DFT results

compound	space group	functional	formation energy from the elements [eV atom⁻¹]
Ge3B2O9	C2, #5	DFT-PBE	-1.86
Sc2CSe	R-3m, #166	r2SCAN+rVV10	-1.41
Lu2HgS4	Fd-3m, #227	DFT-r2SCAN	-1.74
PbBeF6	R-3, #148	DFT-PBEsol	-2.29